First-principles data

Calculations on Sr$_4$CaSnS$_6$ in C2/m with EV93 (remark: doubtful) yield a mean electron mass of 0.50 m_e.
With DFT-HSE06, we obtain for SrCuSF in P4/nmm a mean electron mass of 0.35 m_e.
With DFT-PBEsol, we obtain for CaLiP in P6$_3$/mmc a mean electron mass of 0.49 m_e.
Calculations on InGaB$_2$N$_4$ in I$\bar{4}$2m with DFT-r2SCAN yield a mean electron mass of 0.28 m_e.